Computed values

r2SCAN gives Ag5Rh4 (I4/mmm) a formation energy of 0.3 eV atom⁻¹.